Computed values

[optB88-vdW//rev-vdW-DF2] SiH4(ads) → SiH3(ads) + H(ads) on Ru(0001) at a Si precoverage of 11.8 nm⁻², lateral cell area: 1.02 nm² (remark: not checked against measurements; an adsorbed state may be short-lived; the surface itself rearranges; the layer rearranges into a lower form than its reference; the layer has a lower arrangement that the search missed): reaction energy for separately adsorbed reactants and products = -1.39 eV
[HSE06 ΔSCF on r2SCAN+rVV10 geometries] α-cristobalite SiO2(101) with 4.9 single silanols per nm², N atom (in C4H12NOSi; bonded to 2 C and Si; accepting an H bond from O) of the adsorbed product of the step O-SiH2(NEt2)* + N2O → O-SiH(NEt2)(OH)* + N2 (earlier: SiH2(NEt2)2 binds at O-H and loses NEt2 as HNEt2), coverage 0.61 per nm² (remark: not checked against measurements; the product may have lower forms): core-level N 1s binding-energy shift (relative to N bonded to 2 C and Si in gaseous SiH2(NEt2)2) = 0.50 eV
[rev-vdW-DF2] reaction TaHCl4* + H* → TaCl4* + H2* on Al-terminated Al3Ta(110): tantalum-hydrogen distance in the activated complex (bond being broken) = 2.49 Å, dTS(H–H) of the forming bond = 0.78 Å, imaginary frequency of the transition state (magnitude, rigid slab) = 379 cm-1, q_ads(TS), net Bader charge = -1.54 e, zero-point energy correction to the forward activation energy = -0.01 eV
[PBE0-D3(BJ)//ωB97X-D3(BJ)] gas-phase ion-pair formation e⁻ + MoCp2(NH2) → MoCp2⁺ + NH2⁻ + e⁻ (remark: not checked against measurements): minimum energy thermochemically required for the reaction at 0 K = 7.51 eV
[LDA] wurtzite AlN with Zn on 16.7% of the cation sites and Ti on 16.7% of the cation sites, (0001) film at +3% biaxial strain, one quasi-random Al32Zn8Ti8N48 cell (remark: the same calculation in r2SCAN+rVV10 missed its lab check): ε∞,⊥ = 5.82, extraordinary component of the high-frequency dielectric tensor, E ∥ c = 6.26
[HSE06-D3(BJ)//r2SCAN+rVV10] H-terminated 4H-SiC(0001) (one H per surface Si atom), etch step (*C)3SiH + NF2(g) → (*C)3Si• + NHF2(g) (NF2• taking H), 0.98 nm² slab model (remark: on the hexagonally stacked one of this polytype's two terraces): theoretical band gap of the thin slab before the reaction step, including surface states = 3.44 eV, slab valence band maximum (VBM) including surface states, relative to vacuum, before reaction = -6.51 eV, vacuum-aligned LUMO level of the starting slab = -3.07 eV, theoretical gap between the highest occupied and lowest unoccupied levels of the thin slab at the TS, including surface states = 2.15 eV, theoretical band gap Eg of the thin slab after reaction (surface states included, any gas-phase product removed) = 2.21 eV, slab HOMO energy vs. vacuum after reaction, with any gas-phase product removed = -5.64 eV
[rev-vdW-DF2] the reaction Ir(CH2CHCH2)3* → Ir(CH2CHCH2)2(CH2CHCH)* + H* on Ir(211): carbon-hydrogen distance in the activated complex (bond being broken) = 1.54 Å, imaginary frequency of the transition state (magnitude, rigid slab) = 788 cm-1, q_ads(TS), net Bader charge = -0.24 e, zero-point energy correction to the forward activation energy = -0.11 eV
[r2SCAN+rVV10 on rescaled r2SCAN geometries] RhSi [Pnma], O trapped at a vacancy of Si (remark: not checked against measurements): log10 of the vacancy-to-host-atom ratio at which half of the oxygen is trapped at 100 °C = -25.3, log10 of the vacancy-to-host-atom ratio at which half of the oxygen is trapped at 400 °C = -14.2, log10 of the vacancy-to-host-atom ratio at which half of the oxygen is trapped at 800 °C = -9.1
[rev-vdW-DF2] pristine (10-10) face of GaN, ordered monolayer of the thiol C12H26S (R-SH → RS* + H*, R = dodecyl, H* on a surface anion) (remark: not checked against measurements; a small difference, which magnifies errors): energy change per molecule added on taking the packing density from 2.43 to 3.04 per nm² (negative if energy is released) = -3.9 eV, energy change per molecule added on taking the packing density from 3.04 to 4.06 per nm² (negative if energy is released) = -3.7 eV
[LC-ωPBE-D3(BJ)/SMD//B3LYP-D4] acid hydrolysis of the Si–O bond in Si(OH)3-OGe(OH)3 (a cluster model of SiGe oxide) with aqueous H3O⁺, 3 additional explicit water molecules, 1 M etchant, associative mechanism (remark: this method missed its lab check; the change with temperature is unreliable; probably too high, as the hydronium must stay beside the bond): base-10 logarithm of the per-bond Eyring rate in s⁻¹ at 80 °C and an etchant concentration of 1 mol L⁻¹ = -2.1, base-10 logarithm of the per-bond Eyring rate in s⁻¹ at 160 °C and an etchant concentration of 1 mol L⁻¹ = -1.5
[optB88-vdW//rev-vdW-DF2] Mo(CH2CHCH2)Cp(CO)2 adsorbed on Mo(110) precovered with 4.6 O per nm², lateral cell area: 1.75 nm² (remark: the same calculation in rev-vdW-DF2 missed its lab check on clean surfaces; it may split as it lands): adsorption energy difference from the bare surface (positive if weaker) = 0.54 eV
[r2SCAN+rVV10//PBE0-D3(BJ)] gas-phase reaction MoO2(acac)2 → MoO2(acac) + acac, acac: acetylacetonate (remark: not checked against measurements): reaction enthalpy at 298 K = 327.6 kJ mol⁻¹
[ωB97M-V//ωB97X-D3(BJ)] gas-phase reaction e + C2F5COF → FCO⁺ + C2F5 + 2e, parent molecule: pentafluoropropionyl fluoride: minimum energy thermochemically required for the reaction at 0 K = 13.05 eV
[r2SCAN+rVV10] single Al atom on suspended single-layer 1T-PtS2 with one V_S in the top face (remark: this method missed its lab check; may not be converged): saddle-point energy for permeation relative to the free atom = -1.96 eV, formation energy of the pass-through transition state, referenced to bulk Al = 1.77 eV, relative energy of the pass-through transition state (zero: adatom on pristine sheet) = -0.12 eV
[B2GP-PLYP-D3(BJ)//ωB97X-D3(BJ)] gas-phase dissociation SiCl2(OMe2) → SiCl2 + Me2O (remark: not checked against measurements): 0 K bond dissociation energy = 0.68 eV
[one-shot HSE06 on r2SCAN+rVV10 orbitals and geometries] slab model of the orthorhombic Pca21 ZrO2 (010) surface (free-standing, 4 cation layers), polar axis: c, surface substitution: one O by 2 F, substitutions per face: 2, cell area: 27 Å² (remark: not checked against measurements; it may have no barrier to the lower form; only metastable): surface energy (mean of both faces, relative to the crystal and free HF and H2O at 0 K) = -0.98 J/m2, excess energy over the bulk monoclinic (P21/c) polymorph and free HF and H2O molecules at 0 K = -346.1 meV per cation, ΔE per O → 2 F exchange vs. the bare slab (HF in, H2O out, negative if favorable) = -2.263 eV, ΔIP vs. bare film (bulk VBM reference, mean of both surfaces) = 1.23 eV
[RPBE on rescaled r2SCAN geometries] Ta [Im-3m, No. 229], C at an interstitial site, in equilibrium with CH4 and H2 at 1 bar each, compound phases excluded (remark: the same calculation in r2SCAN missed its lab check on heats of solution; beyond the dilute limit, so only a formal value): common logarithm of the equilibrium C-to-host atom ratio in solid solution at 100 °C = 5.7, common logarithm of the equilibrium C-to-host atom ratio in solid solution at 400 °C = 5.6, common logarithm of the equilibrium C-to-host atom ratio in solid solution at 800 °C = 5.9
[scalar-relativistic CCSD(T)] single gas-phase pair of neutral F atoms, head-on impact, CM-frame energies, lowest electronic state obtained (remark: not checked against measurements): r_min at 1 eV = 1.124 Å, r_min at 3 eV = 1.059 Å, r_min at 10 eV = 0.940 Å, r_min at 30 eV = 0.794 Å, r_min at 100 eV = 0.614 Å, r_min at 1000 eV = 0.2803 Å
[ωB97M-V/SMD//B3LYP-D4] aqueous cleavage of the Si-H bond of Si(OSiH3)3-H (a cluster model of silicon's native oxide) by OH⁻ with N(CH3)4⁺, associative route in 1 M pre-associated etchant with 3 extra explicit solvent waters (remark: this method missed its lab check): ΔE‡_elec(gas) contribution to ΔG‡ (25 °C) = 99.2 kJ mol⁻¹, implicit solvation term in ΔG‡ (25 °C) = -31.2 kJ mol⁻¹, ΔZPE term of the free-energy barrier ΔG‡ at 25 °C = -16.9 kJ mol⁻¹, thermal enthalpy part of the Gibbs energy barrier at 25 °C = 1.4 kJ mol⁻¹, entropy term (-TΔS) of the free energy barrier at 25 °C = -4.1 kJ mol⁻¹
[PBE0-D3(BJ)//ωB97X-D3(BJ)] gaseous B(SMe)3, name: tris(methanethiolato)borane (remark: not checked against measurements; the ion is at best metastable): electron affinity (adiabatic) = -0.21 eV, negative-ion vertical detachment energy = 0.90 eV
[RPBE//rev-vdW-DF2] reaction Ni(Cp)* → Ni(cyclo[CCHCHCHCH])* + H* on Si-terminated NiSi2(111) (remark: this method puts whole depositions too far uphill): reaction energy for separately adsorbed reactants and products = 0.10 eV
[HSE06] extra hydrogen atom in an interstitial position near the boundary between Al2O3 (amorphous) and In2O3(001) (bixbyite), 7.3 Å into the bixbyite In2O3 from interface 1, bonded to 1 O at charge +1, bonded to 2 In at charge -1 (remark: one site in one model; one charge is only metastable; its depth differs with its charge; this method missed its lab check; includes rebonding): vertical level above valence band of bixbyite In2O3 (charge 0 to +1) = 0.33 eV, E_relax after vertical transition (0 → +1) = 5.08 eV, mass-weighted structural difference between the equilibrium geometries in charge states +1 and 0 = 5.7 amu^½ Å
[r2SCAN+rVV10] slab model of the orthorhombic Pca21 HfO2 (011) surface (free-standing, 12 cation layers), polarization along the c axis, (1×2) surface cell, 1 O²⁻ added to the positive side and 1 removed from the negative side per 74 Å² (remark: not checked against measurements): mean bond length in cation plane 7 from the P+ surface = 2.132 Å, mean bond length in cation plane 8 from the P+ surface = 2.131 Å, mean bond length in cation plane 9 from the P+ surface = 2.130 Å, mean bond length in cation plane 10 from the P+ surface = 2.127 Å, mean bond length in cation plane 11 from the P+ surface = 2.125 Å, mean bond length in cation plane 12 from the P+ surface = 2.058 Å
[r2SCAN] GaN:O (P63mc, [O] = 2.7×10²¹ cm⁻³, 6.25% of N sites), periodic neutral impurities, r2SCAN lattice of the undoped host, spin-orbit coupling neglected (remark: not checked against measurements): number of free electrons per dopant atom = 1